Calculated properties

With DFT-r2SCAN, we obtain for orthorhombic NbSe4W (Pmmn, No. 59) a ratio of the two largest principal plasma energies (smaller/larger) of 0.53, a total solar absorptance of a smooth, flat surface of 67 %, a T_vis (daylight, 10 nm thick film) of 43 %, a −Re(ε)/Im(ε) at a wavelength of 633 nm of 0.00, a spectral reflectance at 633 nm of 35 % and a difference in reflectivity between polarization directions at a wavelength of 633 nm of 12 points. Calculations on full-Heusler MnRh2Sn with DFT-r2SCAN yield a ratio of the two largest principal plasma energies (smaller/larger) of 1, a total solar absorptance of a smooth, flat surface of 49 %, a T_vis (daylight, 10 nm thick film) of 31 %, a −Re(ε)/Im(ε) at a wavelength of 633 nm of 0.00, a spectral reflectance at 633 nm of 46 % and a difference in reflectivity between polarization directions at a wavelength of 633 nm of 0 points. With DFT-r2SCAN, we obtain for Nb2B3 (Cmcm) a ratio of the two largest principal plasma energies (smaller/larger) of 0.89, a total solar absorptance of a smooth, flat surface of 36 %, a T_vis (daylight, 200 nm thick film) of 0.00 %, a −Re(ε)/Im(ε) at a wavelength of 555 nm of 0.05, a spectral reflectance at 555 nm of 54 % and a difference in reflectivity between polarization directions at a wavelength of 555 nm of 3 points. Calculations on gamma''-NbNi3 (I4/mmm) with DFT-r2SCAN yield a ratio of the two largest principal plasma energies (smaller/larger) of 1, a total solar absorptance of a smooth, flat surface of 42 %, a T_vis (daylight, 10 nm thick film) of 10.4 %, a −Re(ε)/Im(ε) at a wavelength of 555 nm of 0.00, a spectral reflectance at 555 nm of 60 % and a difference in reflectivity between polarization directions at a wavelength of 555 nm of 5 points. Calculations on Mg4In3 (Immm) with DFT-r2SCAN yield a ratio of the two largest principal plasma energies (smaller/larger) of 0.91, a total solar absorptance of a smooth, flat surface of 16 %, a T_vis (daylight, 10 nm thick film) of 14 %, a −Re(ε)/Im(ε) at a wavelength of 633 nm of 1.26, a spectral reflectance at 633 nm of 84 % and a difference in reflectivity between polarization directions at a wavelength of 633 nm of 11 points. With DFT-r2SCAN, we obtain for rhombohedral Al3Fe8 (R-3m, No. 166) a ratio of the two largest principal plasma energies (smaller/larger) of 1, a total solar absorptance of a smooth, flat surface of 38 %, a T_vis (daylight, 10 nm thick film) of 26.6 %, a −Re(ε)/Im(ε) at a wavelength of 555 nm of 0.28, a spectral reflectance at 555 nm of 56 % and a difference in reflectivity between polarization directions at a wavelength of 555 nm of 0 points. Calculations on orthorhombic CoNb5 (Cmmm, No. 65) with r2SCAN+rVV10 yield a ratio of the two largest principal plasma energies (smaller/larger) of 0.85, a total solar absorptance of a smooth, flat surface of 32 %, a T_vis (daylight, 10 nm thick film) of 16 %, a −Re(ε)/Im(ε) at a wavelength of 633 nm of 0.28, a spectral reflectance at 633 nm of 65 % and a difference in reflectivity between polarization directions at a wavelength of 633 nm of 4 points. With r2SCAN+rVV10, we obtain for monoclinic Au4Ca5 (P2_1/c, No. 14) a ratio of the two largest principal plasma energies (smaller/larger) of 0.93, a total solar absorptance of a smooth, flat surface of 32 %, a T_vis (daylight, 10 nm thick film) of 45 %, a −Re(ε)/Im(ε) at a wavelength of 1550 nm of 0.42, a spectral reflectance at 1550 nm of 74 % and a difference in reflectivity between polarization directions at a wavelength of 1550 nm of 2 points. Calculations on NdIrGeSi (Cmcm) with DFT-r2SCAN yield a ratio of the two largest principal plasma energies (smaller/larger) of 0.93, a total solar absorptance of a smooth, flat surface of 44 %, a T_vis (daylight, 10 nm thick film) of 34 %, a −Re(ε)/Im(ε) at a wavelength of 633 nm of 0.00, a spectral reflectance at 633 nm of 48 % and a difference in reflectivity between polarization directions at a wavelength of 633 nm of 7 points. Calculations on cubic AlN4Nb3 (Pm-3m, No. 221) with DFT-r2SCAN yield a ratio of the two largest principal plasma energies (smaller/larger) of 1, a total solar absorptance of a smooth, flat surface of 13 %, a T_vis (daylight, 10 nm thick film) of 48 %, a −Re(ε)/Im(ε) at a wavelength of 633 nm of 4.99, a spectral reflectance at 633 nm of 92 % and a difference in reflectivity between polarization directions at a wavelength of 633 nm of 0 points. Calculations on tetragonal Hf4IrTl (P4/mmm, No. 123) with DFT-r2SCAN yield a ratio of the two largest principal plasma energies (smaller/larger) of 1, a total solar absorptance of a smooth, flat surface of 45 %, a T_vis (daylight, 10 nm thick film) of 18 %, a −Re(ε)/Im(ε) at a wavelength of 633 nm of 0.00, a spectral reflectance at 633 nm of 52 % and a difference in reflectivity between polarization directions at a wavelength of 633 nm of 7 points. Calculations on rhombohedral As8Se3 (R-3m, No. 166) with r2SCAN+D4 (remark: only rough, in a semimetal) yield a ratio of the two largest principal plasma energies (smaller/larger) of 1. Calculations on CSnTi2 MAX phase (P6_3/mmc, No. 194) with DFT-r2SCAN yield a ratio of the two largest principal plasma energies (smaller/larger) of 1, a total solar absorptance of a smooth, flat surface of 47 %, a T_vis (daylight, 200 nm thick film) of 0.00 %, a −Re(ε)/Im(ε) at a wavelength of 555 nm of 0.00, a spectral reflectance at 555 nm of 48 % and a difference in reflectivity between polarization directions at a wavelength of 555 nm of 16 points. With DFT-r2SCAN, we obtain for monoclinic Sn2SrZn2 (P2_1/m, No. 11) a ratio of the two largest principal plasma energies (smaller/larger) of 0.97, a total solar absorptance of a smooth, flat surface of 42 %, a T_vis (daylight, 10 nm thick film) of 16 %, a −Re(ε)/Im(ε) at a wavelength of 800 nm of 0.00, a spectral reflectance at 800 nm of 50 % and a difference in reflectivity between polarization directions at a wavelength of 800 nm of 11 points. With DFT-r2SCAN, we obtain for hexagonal Cu2Ge4La3 (P-62m, No. 189) a ratio of the two largest principal plasma energies (smaller/larger) of 1, a total solar absorptance of a smooth, flat surface of 50 %, a T_vis (daylight, 10 nm thick film) of 29 %, a −Re(ε)/Im(ε) at a wavelength of 633 nm of 0.00, a spectral reflectance at 633 nm of 46 % and a difference in reflectivity between polarization directions at a wavelength of 633 nm of 13 points. Calculations on tetragonal Nb2Ta3 (I4/mmm, No. 139) with DFT-r2SCAN yield a ratio of the two largest principal plasma energies (smaller/larger) of 1, a total solar absorptance of a smooth, flat surface of 32 %, a T_vis (daylight, 200 nm thick film) of 0.00 %, a −Re(ε)/Im(ε) at a wavelength of 555 nm of 0.00, a spectral reflectance at 555 nm of 42 % and a difference in reflectivity between polarization directions at a wavelength of 555 nm of 0 points. Calculations on orthorhombic CaIn4Ni (Cmcm, No. 63) with r2SCAN+rVV10 yield a ratio of the two largest principal plasma energies (smaller/larger) of 0.82, a total solar absorptance of a smooth, flat surface of 32 %, a T_vis (daylight, 10 nm thick film) of 20 %, a −Re(ε)/Im(ε) at a wavelength of 633 nm of 0.47, a spectral reflectance at 633 nm of 66 % and a difference in reflectivity between polarization directions at a wavelength of 633 nm of 6 points. With DFT-r2SCAN, we obtain for orthorhombic C4Ta3Tm (Cmmm, No. 65) a ratio of the two largest principal plasma energies (smaller/larger) of 0.98, a total solar absorptance of a smooth, flat surface of 45 %, a T_vis (daylight, 200 nm thick film) of 0.00 %, a −Re(ε)/Im(ε) at a wavelength of 555 nm of 0.00, a spectral reflectance at 555 nm of 30 % and a difference in reflectivity between polarization directions at a wavelength of 555 nm of 4 points. Calculations on Hf3ZnN (Cmcm) with r2SCAN+rVV10 yield a ratio of the two largest principal plasma energies (smaller/larger) of 0.55, a total solar absorptance of a smooth, flat surface of 49 %, a T_vis (daylight, 10 nm thick film) of 26 %, a −Re(ε)/Im(ε) at a wavelength of 633 nm of 0.00, a spectral reflectance at 633 nm of 49 % and a difference in reflectivity between polarization directions at a wavelength of 633 nm of 2 points. Calculations on tetragonal PrSbTe (P4/nmm, No. 129) with DFT-r2SCAN yield a ratio of the two largest principal plasma energies (smaller/larger) of 1, a total solar absorptance of a smooth, flat surface of 52 %, a T_vis (daylight, 10 nm thick film) of 54 %, a −Re(ε)/Im(ε) at a wavelength of 633 nm of 0.00, a spectral reflectance at 633 nm of 32 % and a difference in reflectivity between polarization directions at a wavelength of 633 nm of 2 points. Calculations on HfGe2 (Cmcm) with DFT-r2SCAN yield a ratio of the two largest principal plasma energies (smaller/larger) of 0.98, a total solar absorptance of a smooth, flat surface of 42 %, a T_vis (daylight, 200 nm thick film) of 0.00 %, a −Re(ε)/Im(ε) at a wavelength of 555 nm of 0.00, a spectral reflectance at 555 nm of 57 % and a difference in reflectivity between polarization directions at a wavelength of 555 nm of 5 points. Calculations on hexagonal FeGeNb (P-62m, No. 189) with r2SCAN+rVV10 yield a ratio of the two largest principal plasma energies (smaller/larger) of 0.67, a total solar absorptance of a smooth, flat surface of 44 %, a T_vis (daylight, 10 nm thick film) of 22 %, a −Re(ε)/Im(ε) at a wavelength of 633 nm of 0.00, a spectral reflectance at 633 nm of 56 % and a difference in reflectivity between polarization directions at a wavelength of 633 nm of 5 points. Calculations on tetragonal B2Co2Y (I4/mmm, No. 139) with r2SCAN+rVV10 yield a ratio of the two largest principal plasma energies (smaller/larger) of 0.77, a total solar absorptance of a smooth, flat surface of 47 %, a T_vis (daylight, 10 nm thick film) of 32 %, a −Re(ε)/Im(ε) at a wavelength of 633 nm of 0.00, a spectral reflectance at 633 nm of 51 % and a difference in reflectivity between polarization directions at a wavelength of 633 nm of 0 points. With DFT-r2SCAN, we obtain for monoclinic C3SiTa6 (P2_1/m, No. 11) a ratio of the two largest principal plasma energies (smaller/larger) of 0.85, a total solar absorptance of a smooth, flat surface of 43 %, a T_vis (daylight, 10 nm thick film) of 22 %, a −Re(ε)/Im(ε) at a wavelength of 633 nm of 0.00, a spectral reflectance at 633 nm of 54 % and a difference in reflectivity between polarization directions at a wavelength of 633 nm of 5 points.